First-principles data

Co substituting for Si at the asymmetric 61.9° grain boundary (1 -5 5)/(-7 -1 1) (Σ17) in fluorite CoSi2 (minimum-energy configuration among those tested, 3.96 antisite atoms/nm²) was studied in r2SCAN (remark: not checked against measurements; may depend on the cell's size), where its mean segregation energy per antisite atom (segregated state minus substitutional state in bulk CoSi2) equals -1.35 eV.